Simulation summary

a V_O–F complex near the a-Al2O3/bixbyite In2O3(001) interface (in bixbyite In2O3, 7.3 Å from interface 1) was studied in r2SCAN meta-GGA (remark: one site in one model; not checked against measurements), where its binding energy (positive if bound) relative to interstitial F 7.2 Å into the bixbyite In2O3 (Fermi level at the VBM of bixbyite In2O3) equals 2.05 eV, its binding energy (positive if bound) relative to interstitial F 7.2 Å into the bixbyite In2O3 (Fermi level at mid-gap of bixbyite In2O3) equals 3.17 eV and its binding energy (positive if bound) relative to interstitial F 7.2 Å into the bixbyite In2O3 (Fermi level at the CBM of bixbyite In2O3) equals 3.17 eV.